Crystal, Space group, Case, Theory, Remark, Result, observed
wurtzite GaN, -, "B dopant on a Ga site paired with a Zn dopant on a Ga site (BGa–ZnGa), charge -1, C1 symmetry, local vibrational mode: the 3rd highest of 8", DFT-r2SCAN, may lie within the host's longitudinal optical band, ¹¹B→¹⁰B isotope shift of the harmonic frequency for the defect's B atom 11.2 1/cm, -
baddeleyite-type HfO₂, -, "technetium at the hafnium position, net magnetization 0 μB (q = -3), 1 μB (q = -4), metastable geometry for q = -3", r2SCAN + one-dimensional multiphonon theory with HSE06 coupling, "one charge is never the lowest (negative U); a lower electronic state was found; the repulsion is overstated; such values missed their lab check badly, and real capture can be far faster", "direct non-radiative multiphonon capture cross-section for electrons at 300 K, defect initially in charge state -3 7.7e-22 cm²", -
gas-phase reaction Y(SMe)3 → Y(SMe)2 + SMe, -, -, ωB97M(2)//PBE0-D3(BJ), not checked against measurements, DH_298 (bond dissociation enthalpy) 366.9 kJ mol⁻¹, -
Rh5 cluster adsorbed on clean AlN(101̄0), -, "lowest total energy among the structures sampled, no cluster-surface reaction", DFT-PBEsol, "the same calculation in r2SCAN+rVV10 missed its lab check; a larger cell may hold a lower, longer shape", "binding energy per atom relative to isolated adatoms (positive = bound) 0.94 eV; adatom detachment energy (one atom, final state an isolated adatom) 1.54 eV; energy per atom relative to the bulk metal 1.65 eV; binding energy per atom relative to free atoms (positive = bound) 5.02 eV; energy required to break up into separate 3- and 2-atom clusters on the surface 1.36 eV", -
antipolar orthorhombic (Pbca) Hf0.5Zr0.5O2 with La on 6.25% of the cation sites and compensating vacancies on 1.56% of the O sites, -, "clamped to the polar phase's (111) plane at -3% biaxial strain, in its own lowest orientation, one quasi-random Hf15Zr15La2O63 cell", HSE06 on r2SCAN+rVV10 geometries, not checked against measurements, "E_HOMO − E_HOMO(polar Pca2_1 film), anion-aligned 0.03 eV; conduction-band-minimum shift from the polar Pca21 film's value, anion-aligned -0.25 eV", -
cristobalite-like GeSe2, I-42d, interstitial Si, DD-RSH-CAM, this charge state isn't settled, "d_min(Si–Se), q = -4 2.28 Å", -
the gas-phase ligand exchange IrF6 + SiH3N(CH3)2 → Ir(N(CH3)2)F5 + SiH3F, -, -, ωB97M-V//ωB97X-D3(BJ), not checked against measurements; spin-contaminated; strong spin-orbit coupling is left out, ΔH_rxn at 298 K -269.6 kJ mol⁻¹; ΔG of reaction at 100 °C and 1 bar -269.7 kJ mol⁻¹; ΔG of reaction at 200 °C and 1 bar -269.4 kJ mol⁻¹; ΔG of reaction at 300 °C and 1 bar -269.2 kJ mol⁻¹; ΔG of reaction at 400 °C and 1 bar -269.0 kJ mol⁻¹, -
complexation of aqueous TaO(OH)₃(H₂O)₂ by C₁₀H₁₆N₂O₈ to form Ta(C₁₀H₁₂N₂O₈)(OH)(H₂O) plus 4 H₂O, -, "ligand, in any protonation state: ethylenediaminetetraacetate", ωB97M-V/C-PCM//B3LYP-D4 with no outer waters, "not checked against measurements, and ωB97M-V/SMD's mean absolute error on binding constants is 8.1 log units", log K_eq at 25 °C 25.8, -
"loss of one F atom from adsorbed CH₃F to the Ir(211) surface, leaving CH₃* and F*", -, -, r2SCAN+rVV10//rev-vdW-DF2, the same calculation in rev-vdW-DF2 missed its lab check, forward activation barrier from the adsorbed reactant 1.21 eV; transition-state energy relative to the gas-phase reactant 0.71 eV, -
diamond cubic Si, -, "Cu interstitial defect (Cuᵢ), most favourable atomic arrangement for each defect charge", DD-r2SCAN, -, "(+1/0) thermodynamic transition level above the valence band edge 0.93 eV; dε(+1/0)/dP, referenced to the VBM -8 meV/GPa; d[E_C − ε(+1/0)]/dP -9 meV/GPa", "Si (Fd-3m): defect level below the conduction band = 0.15 eV (for Cu, donor, interstitial Cu)"
fcc Rh(111) / L10 TiAl(101) junction, -, "sequence from the lowest layer up, 13:6 near-coincidence of surface cells, strains within 1%, 16° rotation between one crystal's close-packed rows and the next's", DFT-r2SCAN, this method missed its lab check; an idealized interface, "W_adh, TiAl on Rh 4.67 J/m2", -
"HF adsorbed on fluorinated hexagonal La2O3(0001), with 15.0 F per nm²", -, "coverage 0.83 per nm², intact", HSE06-D3//r2SCAN+rVV10, "not checked against measurements; one of several forms of this termination; the surface is metastable, as it has a lower form", adsorption energy (negative if bound) -0.58 eV, -